{"compound": "3R-LaCuO2", "method": "DFT-HSE06", "calculated widest gap near the Fermi level [eV]": 3.868, "calculated gap between filled and empty levels [eV]": 3.868}
{"compound": "Ba3CaF8", "space_group": "I4/mmm", "system": "neutral F vacancy, 24-atom cell", "method": "PBEsol+D3", "calculated widest gap near the Fermi level [eV]": 5.639, "calculated gap between filled and empty levels [eV]": 0.000}